First-principles data

r2SCAN with HSE06 band edges predicts that N on Ge's site in Ge7Si9 (Pm) (site 1b at 0.38 0.5 1.0, in the growth that favours it most) has a formation energy for EF in the middle of the band gap of 3.67 eV. DFT-HSE06 predicts that the (001) facet of PSe (P2₁/c, #14) (terminated by P over Se, from the bulk band edges) has a valence band maximum below the vacuum level of 6.10 eV. r2SCAN+rVV10 with HSE06 band edges gives N incorporated on the Se sublattice (N_{Se}) in CaYCuTeSe₂ (Cmcm, #63) a (-1/0) acceptor level above the valence band of 0.03 eV and a (-1/0) acceptor level below the conduction band of 1.44 eV. DFT-r2SCAN gives an isolated Ir impurity in θ-CuAl₂ (remark: it replaces Cu; with a chemical potential of -0.48 eV for the replaced atom) an E_sol relative to the pure solute element of -2.07 eV.